Simulation summary

Task: estimate the HSE12s+SOC result for TaTiW<sub>8</sub> in P-1.
Answer: atomic volume 15.9 Å^3/atom

Q: What does PET-OMat-S (machine-learned potential) give for Mg<sub>2</sub>HgZn<sub>3</sub>S<sub>6</sub> in P3m1?
A: The modulus of rigidity (Hill average) is 23.66 GPa, the polycrystalline Young's modulus (Hill) is 62.61 GPa, the C11 is 90.30 GPa, the C12 is 44.66 GPa, the C13 is 37.79 GPa and the C33 is 110.2 GPa.

Task: estimate the DFT (LDA) result for ordered Sn<sub>0.2</sub>Ge<sub>0.8</sub>Se<sub>0.8</sub>Te<sub>0.2</sub> in R3m (-0.75% isotropic strain within the (0001) plane).
Answer: atomic volume 23.1 Å^3/atom

Task: estimate the WC result for GePtO<sub>4</sub> in Cmmm (remark: doubtful: it includes the strain energy of another functional's geometry).
Answer: formation energy -1.11 eV per atom

Q: What does DFT-r2SCAN give for TiMoC<sub>2</sub> in R3m?
A: The average DOS within approximately ±0.2 eV of the Fermi level is 0.049 states/eV per atom.

Q: What does PET-OMAD-S (machine-learned potential) give for AlB<sub>4</sub>N<sub>5</sub> in R3m (pressure: 20 GPa)?
A: The atomic volume is 6.4 Å^3/atom.

Q: What does DFT-r2SCAN give for Ti<sub>2</sub>CAs in R3m?
A: The phonon-limited in-plane resistivity ρ<sub>ab</sub> at room temperature is 37.66 micro-ohm cm, the phonon-induced electrical resistivity in the c direction at room temperature is 30.09 micro-ohm cm, the λ is 0.692 and the conduction-electron mean free path at room temperature is 3.106 nm.

Q: What does DFT-r2SCAN give for Ba<sub>2</sub>SrCl<sub>6</sub> in P-62m ([1-100]–[0001] shear strain: +3%)?
A: The static dielectric constant κ is 9.7.

Q: What does DFT-r2SCAN give for V<sub>2</sub>W in I4/mmm?
A: The calculated electronic band gap is 0.00 eV.

Q: What does r2SCAN+SOC give for Ti₂NbWN₂ in P4mm?
A: The formation energy is -0.61 eV per atom.

Task: estimate the optB88-vdW result for CoNi<sub>3</sub>Mn<sub>2</sub> in P2/m (remark: not the ground state; doubtful: it includes the strain energy of another functional's geometry).
Answer: formation energy 0.03 eV per atom

Task: estimate the PET-OMat-S (machine-learned potential) result for Nb<sub>3</sub>WC<sub>2</sub>N<sub>2</sub> in Pmm2.
Answer: atomic volume 11.1 Å^3/atom